* InRhO3 perovskite, (121) face, on: cation: DFT-r2SCAN energy of adsorption of CO at a metal or metalloid ion site -2.15 eV
* monoclinic strontium molybdate(IV) (SrMoO3) (No. 12), (021) face: r2SCAN+U energy of adsorption of CO at a metal or metalloid ion site -0.98 eV
* triclinic Zn3PtW4O16 (No. 2), (010) face, on: cation: r2SCAN+U energy of adsorption of CO at a metal or metalloid ion site -2.74 eV, energy of adsorption of H2O at a metal or metalloid ion site -1.69 eV, adsorption energy difference (CO minus H2O) at a metal or metalloid cation site -1.05 eV
* monoclinic Sr2CuNi2V3O12 (No. 15), (001) face, on: cation: r2SCAN+U energy of adsorption of CO at a metal or metalloid ion site -1.46 eV